| crystal | theory | remark | average bond length d_avg [Å] | energy of formation [eV atom⁻¹] |
|---|---|---|---|---|
| Si25.9Ca6.4Mg5.5B4.7O31.7N25.9 glass | r2SCAN+rVV10 | a learned potential made the glass | 1.876 | -2.10 |
| amorphous Si61Mg23B16 oxynitride with 47% N | r2SCAN+rVV10 | a learned potential made the glass | 1.771 | -1.98 |
| B25.6Mg9.4Si7.7O45.9N11.5 glass | r2SCAN+rVV10 | a learned potential made the glass | 1.631 | -2.31 |
| B20.9Mg11.5Si10.2O46N11.5 glass | r2SCAN+rVV10 | a learned potential made the glass | 1.689 | -2.37 |